Simulation summary

We ran r2SCAN meta-GGA on Co$_{6}$Pt$_{18}$BP$_{3}$ (No. 47) and found that its rigidity modulus is 77 GPa and its elastic modulus (E) is 207 GPa. We ran r²SCAN+U on K2CuCrF6 (Fm-3m) and found that its rigidity modulus is 17 GPa and its elastic modulus (E) is 47 GPa.